[DFT-PBE] TiMoSe4 (P2/m, monoclinic) (remark: doubtful): electronic DOS g(E_F) = 0.593 states/eV per atom
[DFT-PBEsol] Mn2GaAlGe2 (P4mm, tetragonal), (110)-plane biaxial strain: -2.4%, cell clamped out of plane: electronic DOS g(E_F) = 0.693 states/eV per atom, electron spin polarization in an energy window around E_F = -72.12 %, highest spin magnetic moment among all atomic sites = 1.616 μ_B, half-trace of the in-plane stress tensor (compression negative) = -9.348 GPa
[PBE+D3(BJ)] PtSeTe (P3m1), at 2 GPa: electronic DOS g(E_F) = 0.351 states/eV per atom, average Fermi velocity = 5.262 10⁵ m/s
[PBE+D4] hexagonal argentous oxide, [11-20] axis strained uniaxially by +2%: electronic DOS g(E_F) = 0.662 states/eV per atom, average Fermi velocity = 3.697 10⁵ m/s, E_strain = 0.753 meV/atom, uniaxial stress (tension positive) = 0.887 GPa